DFT results

DFT-r2SCAN predicts that an AlCu₂Sc(331) slab (Fm3̄m) has a surface energy of 1.66 J m⁻². DFT-r2SCAN gives the (112) surface of Ca2Pd2Bi (Immm) a surface energy of 0.70 J m⁻². DFT-r2SCAN predicts that a GdPb(101) slab (P4/mmm) has a surface energy of 0.73 J m⁻². DFT-r2SCAN gives a CuLa₂Ni₄Sb₃(112) slab (P4̄m2) (no spin) a surface energy of 1.09 J m⁻². DFT-r2SCAN predicts that an OSnTi₃(100) slab (Pm3̄m) has a surface energy of 1.32 J m⁻². DFT-r2SCAN predicts that an orthorhombic O₄SnW(121) slab has a surface energy of 0.40 J m⁻². DFT-r2SCAN predicts that an alpha-CrO₄Sr₂(001) slab (I4/mmm) has a surface energy of 0.70 J m⁻². DFT-r2SCAN predicts that a Sb₂Ti(312) slab (I4/mcm) has a surface energy of 0.91 J m⁻². DFT-r2SCAN predicts that an ordered Ta₀.₅Nb₀.₅O₂(100) slab (I4₁md) has a surface energy of 1.07 J m⁻². r²SCAN+rVV10 gives an AsCaLi(100) slab (Pnma) a surface energy of 1.01 J m⁻². DFT-r2SCAN predicts that an Al₄Ba₇Ge₉(130) slab (Fmm2) has a surface energy of 0.65 J m⁻². DFT-r2SCAN gives a CdCu₄S₈Sn₂Zn(112) slab (P4̄2m) (remark: may be polar) a surface energy of 0.51 J m⁻².